DFT results

compound  symmetry  system  functional  remark  result
gaseous SbEt  -  name: ethylantimony  ωB97M-V//ωB97X-D3(BJ)  -  Sb 5p character of the excess-electron orbital in the relaxed anion 96 %; r_rms of the extra electron's orbital in the relaxed anion 2.1 Å
the gas-phase dissociative ionization e⁻ + GeMe2Br2 → GeMeBr2⁺ + CH3 + 2 e⁻  -  -  CCSD(T)//ωB97X-D3(BJ)  not checked against measurements  thermochemical threshold at 0 K 10.82 eV
Mg at the coincidence interface of Cu(111) with Ta-terminated WC-type TaN(0001)  -  one solute atom per 0.66 nm², matched at 4:3 surface cells, rotated by 30°, TaN strained by -0.6% and -0.6%  RPBE  the same calculation in r2SCAN missed its lab check; an idealized interface, with no sites tried inside the TaN; the conductor would break within itself first  Rice-Wang change in cleavage work per impurity atom (negative when embrittling), impurity left on the TaN side of the cleaved interface -0.43 eV
BP  F-43m  Si on B's site at the coherent twin boundary on (111), a rotation twin, charge +1  r2SCAN (VASP)  -  Q_Bader(Si), site nearest the fault plane 2.2 e; d_min(Si–P) at the site closest to the fault plane 2.167 Å; Si off-site displacement (site nearest the fault plane) 0.01 Å; QTAIM charge of Si at a site remote from the fault 2.2 e; minimum Si–P distance far from the fault plane 2.165 Å; Si off-site displacement (far from the fault plane) 0.01 Å
densified glassy SiO2  -  one H2O molecule, at one cell's limiting aperture, a ring window of 6 Si and 6 O atoms, centered 2.13 Å from the closest atom of the undeformed glass, nearest contact H–O 1.92 Å  r2SCAN+rVV10  not checked against measurements; the glass is a bond-switching model  ETS − E_gas for permeation (TS: highest point of the easiest path through the glass, gas: free-gas reference state) 1.14 eV; activation energy for diffusion, from the most stable site to the top of the easiest path through the glass 1.54 eV; ZPVE contribution to the permeation energy barrier 0.13 eV
Hg3Tl  Pm-3m  r2SCAN lattice parameters and atomic positions  PBEsol + Boltzmann transport with a constant mean free path  the same calculation in r2SCAN missed its lab check  ordinary Hall coefficient R0 in the weak-field limit at 295 K (negative for electron-like carriers) -6.09 ×10⁻¹⁰ m³/C
amorphous In-Ga-O with In:Ga = 1:5  -  O atom (bonded to 3 Ga at 1.85 to 1.98 Å) (the higher in coupling of 2 such), undefected host, quenched structure no. 1  HSE06 on r2SCAN geometries  such values missed their lab check; a learned potential made the glass  electric quadrupole coupling constant C_Q of the O-17 nucleus 6.03 MHz
a single W adatom on Cu(111)  -  -  transition-state theory on PBEsol with r2SCAN+rVV10's prefactor  the same calculation in r2SCAN+rVV10 missed its lab check on barriers; only a scale, as the barrier is under 3 kT  hopping rate per path in the easiest direction at 25 °C 4.3e+11 s⁻¹; hopping rate per path in the easiest direction at 100 °C 5.2e+11 s⁻¹; hopping rate per path in the easiest direction at 250 °C 6.6e+11 s⁻¹; hopping rate per path in the easiest direction at 400 °C 7.5e+11 s⁻¹
Hf-substituted perovskite BaTiO3 (5 Hf on Ti sites per 8 formula units)  -  one quasi-random cell, stress-free, space group Amm2, pseudocubic axes a ≤ b ≤ c, single domain at 0 K and fixed strain  r2SCAN+rVV10 with PBEsol's Born charges and ε∞  not checked against measurements; the cell is polar, so this may be a frozen ferroelectric's response  a-axis relative permittivity between −1 and +1 MV/cm 58.0; dielectric polarisation induced along a by a 1 MV cm⁻¹ field 5.05 μC/cm2; energy-storage density W at E = 1 MV/cm (E ∥ a) 2.48 J/cm³
otherwise H-covered 4H-SiC(000-1) with bilayer steps  -  reaction SiH3CH3(g) → SiH2CH3* + H* (dissociative adsorption) at two neighbouring atoms of a step's edge (bare Si and bare Si), 2.62 nm² cell  r2SCAN+rVV10  this method missed its lab check on barriers; a barrierless path may exist; a spin crossing wasn't calculated; its electronic state is in doubt  activation energy from the adsorbed state 0.08 eV; reverse activation energy 2.72 eV; overall reaction barrier, maximum energy rise from any state to a subsequent state 0.08 eV
gas-phase dissociative electron attachment e⁻ + InMe3(SMe2) → InMe3⁻ + Me2S  -  -  PBE0-D3(BJ)//ωB97X-D3(BJ)  not checked against measurements  thermochemical threshold at 0 K 0.33 eV
aluminum nitride  P6_3mc  wurtzite, uniaxial compression along [2-1-10], all other stress components relaxed  r2SCAN meta-GGA  -  ΔV/V0 at a compressive strain of 0.8% -0.4 %; ΔV/V0 at a compressive strain of 2% -1.1 %; ΔV/V0 at a compressive strain of 4% -2.3 %; ΔV/V0 at a compressive strain of 6% -3.5 %; ΔV/V0 at a compressive strain of 8% -4.8 %; ΔV/V0 at a compressive strain of 10% -6.2 %
loss of one H atom from adsorbed CH4 to the Ru(10-11) surface, leaving CH3* and H*  -  -  rev-vdW-DF2  this method missed its lab check  Ea from the adsorbed reactant 0.56 eV; apparent activation energy relative to the gas-phase reactant 0.38 eV
amorphous Al2O3 surface with an OH density of 7.2 nm⁻²  -  reaction O-H* + MoCl5 → O-MoCl4* + HCl at a full inhibitor layer of bis(dimethylamino)dimethylsilane (bound by SiMe2(NMe2)2 + H* → SiC4H12N* + C2H7N; 1.8 per nm²), 1.11 nm² surface unit cell, gas-phase pressure of 10 Pa  transition-state theory on rev-vdW-DF2//r2SCAN+rVV10  not checked against measurements; from a constrained structure, not a true saddle; one patch of a glass that a learned potential made; the slab has a lower form; the top may be a constrained point on the way into the layer; with estimated vibrations  Arrhenius activation energy of the reaction from the adsorbed state at 400 °C 0.41 eV; log10(k/s⁻¹) from the adsorbed state at 400 °C 9.1; log10 of the reverse rate constant in s⁻¹ at 400 °C 10.9; log10 of the reactive sticking coefficient at 400 °C -3.9
zincblende GeSi  -  substitutional aluminum on the silicon site, ordered structure, -1 charge state, electron-phonon scattering neglected  HSE06 (partly with r2SCAN force constants) + T-matrix and Boltzmann transport  the same calculation in r2SCAN missed its lab check on dopants that give free carriers; the change in the bonds probably reaches beyond the atoms calculated; the real, disordered material conducts heat much less well  concentration of defects at which the phonon thermal conductivity at room temperature falls by 10% 2.7e+19 cm⁻³; concentration of defects at which the phonon thermal conductivity at room temperature falls by 50% 4.4e+20 cm⁻³
gas-phase ion-pair dissociation e⁻ + SO2Br → SO2⁺ + Br⁻ + e⁻  -  -  B2GP-PLYP-D3(BJ)//ωB97X-D3(BJ)  not checked against measurements  thermochemical threshold at 0 K 8.98 eV